Q: What does rev-vdW-DF2 give for the band of the scissor of OH2 bonded to Mg (one mode per cell) at the reacting site before the step Mg-O-H* + HfCl4 → Mg-O-HfCl3* + HCl (earlier: MgCp2 binds at O-H and loses Cp as CpH, then H2O replaces the grafted group's Cp with OH, releasing CpH) on α-cristobalite SiO2(101) with 4.9 single silanols per nm² (1.6 nm² cell) (remark: such values missed their lab check in r2SCAN+rVV10; other bonds also changed, which the equation doesn't show)?
A: The harmonic wavenumber is 1582 cm-1.

Q: What does r2SCAN meta-GGA give for silicon at the Σ11 (332)[11̄0] symmetric tilt boundary of body-centered cubic W (substituting on the most compressed W site, one solute atom per 0.94 nm²) (remark: this method missed its lab check)?
A: The ΔE_seg (bulk W substitutional reference, negative = exothermic segregation) is -0.61 eV.

Q: What does LAK on r2SCAN geometries give for an O atom (bonded to 3 Ga; 3.68 Å from the defect) at interstitial H (charge -1; as a hydroxyl; nearest metals Ga at 2.4 Å, Ga at 2.4 Å, Ga at 2.5 Å, Ga at 3.0 Å and Ga at 3.2 Å) in amorphous Ga₂O₃ (remark: such values missed their lab check; a learned potential made the glass; metals trap two of the electrons)?
A: The ¹⁷O NMR quadrupolar coupling parameter C_Q is 4.35 MHz.

Q: What does HSE06 hybrid DFT give for interstitial hydrogen near the interface between Si₂N₂O and Si(001) (4.5 Å into the amorphous Si2N2O from interface 2, bonded to 1 N at charge +1, bonded to 1 N at charge -1) (remark: one site in one model; its rebonding leaves an atom further out short of a bond; the H stays a proton, with its electrons on the stack's own atoms; its depth differs with its charge; this method missed its lab check)?
A: The effective U for charge state 0 is -4.68 eV.